First-principles data

When Sc(OH)2Br [Pnma] is calculated with r²SCAN+rVV10, the ΔEf is -2.07 eV/atom.
When palladium trichloride [#167] is calculated with r²SCAN+rVV10, the ΔEf is -0.60 eV/atom.
When Ba4Mg3(CO3)6(C2O4) [P-1] is calculated with PBE0, the ΔEf is -2.17 eV/atom.
When NbFeP [Pnma] is calculated with PBE, the ΔEf is -0.92 eV/atom.
When argyrodite ClLi₆O₅P is calculated with r2SCAN, the ΔEf is -2.36 eV/atom.
We ran r²SCAN+rVV10 on Br₂KTl [#38] and found that its ΔEf is -1.45 eV/atom.
When Co₄Fe₃Ge [#123] is calculated with r2SCAN, the ΔEf is -0.21 eV/atom.
We ran r2SCAN on Co₂FeSc [#225] and found that its ΔEf is -0.19 eV/atom.